tetragonal Sc<sub>2</sub>Zr<sub>2</sub>Ag (space group I4/mmm) was studied in r2SCAN meta-GGA, where its E<sub>f</sub> equals -0.08 eV/atom.

Tl2PbNp3S8 (space group R3m) was studied in r²SCAN+rVV10, where its E<sub>f</sub> equals -1.29 eV/atom.

tetragonal Sc<sub>5</sub>Ni<sub>2</sub>PtIn<sub>2</sub> (space group P4/mbm) was studied in r2SCAN meta-GGA, where its E<sub>f</sub> equals -0.65 eV/atom.

Within r2SCAN meta-GGA, Sr2Ni2AsP (space group P-6m2) is found to have an E<sub>f</sub> of -0.91 eV/atom.